| Crystal | Symmetry | Case | Method | Result |
|---|---|---|---|---|
| LaPd2Sb | R-3m, no. 166 | - | hybrid DFT (HSE06) | calculated band gap E_g 0.00 eV |
| V3S5Se | P3m1, no. 156 | - | PBEsol+SOC | density of states within about 0.2 eV of the Fermi energy 0.581 states/eV per atom; maximum atom-resolved spin moment 0.701 μ_B; maximum absolute site-resolved orbital moment m_orb 0.015 μ_B |
| Sr2AuSb | P4/mmm, no. 123 | - | DFT (r2SCAN) | density of states within about 0.2 eV of the Fermi energy 0.286 states/eV per atom; ⟨v_F⟩ 6.584 10⁵ m/s; intraband plasma frequency ω_p (isotropic average) 3.467 eV; Drude ħω_p (c-axis component) 5.391 eV; direction-averaged ρλ 29.47 10⁻¹⁶ Ω m²; basal-plane resistivity scaling figure of merit (ρ_0λ) 80.51 10⁻¹⁶ Ω m² |
| AcSBr | P4/nmm, no. 129 | under uniaxial strain of -1.2% in the [001] direction | DFT-PBEsol | static relative permittivity 12.2 |
| TiRu2Sb | P4/mmm, no. 123 | - | DFT (r2SCAN) | basal-plane resistivity scaling figure of merit (ρ_0λ) 25.73 10⁻¹⁶ Ω m²; ρ_0λ along c 9.403 10⁻¹⁶ Ω m² |
| BaHfAs2O8 | C2/m, no. 12 | - | DFT-PBEsol | E_f -2.26 eV/atom |
| Sr2CaMgZn2N4 | Amm2 | - | DFT (r2SCAN) | E_f -0.60 eV/atom |
| IrCuZn4Si2 | P-6m2, no. 187 | - | DFT (r2SCAN) | volume 14.3 Å³ per atom |